When the transition state of the gas-phase protolysis In(CH3)2(OH) + H2O → In(CH3)(OH)2 + CH4 (singlet path) is calculated with ωB97X-D3(BJ), the In-C distance (breaking bond) is 2.38 Å, the In-C Mayer bond order (breaking bond) is 0.55, the H-O distance (breaking bond) is 1.25 Å, the H-O Mayer bond order (breaking bond) is 0.44, the In-O distance (forming bond) is 2.17 Å and the In-O Mayer bond order (forming bond) is 0.53.

We ran ωB97X-D3(BJ) on the gas-phase protolysis InCp + CH3C(O)OH → In(CH3C(O)O) + CpH and found that its In-C distance (reacting bond in the first reactant) is 2.59 Å, its In-C Mayer bond order (reacting bond in the first reactant) is 1.35, its Hirshfeld charge on the In in the first reactant is 0.23 e, its H-O distance (reacting bond in the second reactant) is 0.97 Å and its H-O Mayer bond order (reacting bond in the second reactant) is 0.95.

We ran ωB97X-D3(BJ) on the gas-phase TS for protolytic formation of In(CH3)Cl2 from In(CH3)2Cl and HCl with release of CH4 (singlet path) and found that its In-C distance (breaking bond) is 2.26 Å, its In-C Mayer bond order (breaking bond) is 0.71, its H-Cl distance (breaking bond) is 1.49 Å, its H-Cl Mayer bond order (breaking bond) is 0.56, its In-Cl distance (forming bond) is 2.65 Å and its In-Cl Mayer bond order (forming bond) is 0.42.